indium gallium oxide (amorphous, 1 In per 2 Ga), O atom (bonded to 1 In and 2 Ga; 3.85 Å from the defect) at interstitial H (charge -1; as a hydroxyl; nearest metals Ga at 2.3 Å, In at 2.5 Å, In at 2.5 Å, In at 2.8 Å and Ga at 3.1 Å); r2SCAN meta-GGA (remark: not checked against measurements; a learned potential made the glass; metals trap two of the electrons, and in HSE06 such forms are almost never as stable as charge +1; includes a lasting rearrangement of the glass; without the cell's charged background, about 0.2 eV higher per unit of positive charge; with the core hole its sign may differ); initial-state chemical shift of the O 1s binding energy from its mean in the defect-free film: -0.37 eV; O 1s binding energy shift without final-state effects, relative to the same atom in the absence of the defect: 0.21 eV